First-principles data

vacancy-compensated Sc-doped HfO2 (monoclinic, P21/c) with 12.5% Sc on cation sites and 3.12% vacancies on O sites, Hf28Sc4O62 SQS supercell, one configuration, matched to the polar phase's (001) plane at 0% biaxial strain, own lowest-energy orientation / r²SCAN+rVV10 / angle between the a and c axes of the monoclinic cell (β) 98.8 degrees / volume per cation 34.03 Å³ / σ_in-plane, mean (+ tensile, − compressive) -1.2 GPa
La-P co-doped m-Hf0.5Zr0.5O2 (P21/c), 3.12 cat% La and 3.12 cat% P, fully relaxed, single Hf15Zr15LaPO64 SQS / r²SCAN+rVV10 / angle between the a and c axes of the monoclinic cell (β) 98.4 degrees / volume per cation 35.18 Å³